Simulation summary

| formula | symmetry | case | theory | result | experimental value |
|---|---|---|---|---|---|
| C₄S₆ | P2₁/c | biaxial ε∥ = -3%, (010) plane | HSE06+D3 | computed minimum direct band gap 2.538 eV; strain-induced change in total energy 1.001 meV atom⁻¹; mean in-plane stress (negative in compression) -0.237 GPa | - |
| Y₂PdMn₃Ga₄ | P4̄m2 | - | HSE12 | computed band gap 0.0 eV | - |
| SrPdAs₂O₆ | R3m | - | DD-PBE0 | computed minimum direct band gap 2.459 eV | - |
| HfTi₃O₈ | P422 | at the lattice parameters of HfZr₃O₈ | PBEsol | 50th-percentile optical transition energy 5.274 eV | - |
| In₄B₂As₅Sb | P3m1 | - | r2SCAN | D_calc 5.513 g/cm3; avg. NN distance rNN 2.402 Å; lattice parameter a 4.082 Å; c-axis length 20.39 Å; average In-site bond length (4 nearest neighbors) 2.620 Å | - |
| Zr2Pt2GaBi | I-42d | - | PBEsol | me* 0.82 m₀ | - |
| Pt₂NiZn | I4/mmm | alternating spin-up and spin-down (110) planes | AM05 | computed band gap 0.0 eV | - |
| NpFe₂Si₂ | I4/mmm | biaxial ε∥ = +1.5%, (001) plane | PBEsol | lattice parameter a 3.965 Å; c-axis length 9.167 Å; D_calc 9.330 g/cm3; avg. NN distance rNN 2.415 Å; d_min(Si–first shell) 2.261 Å; distance from silicon to the furthest atom in its first coordination sphere 2.411 Å | unstrained NpFe2Si2 (ThCr2Si2 type, I4/mmm): a = 3.87 Å |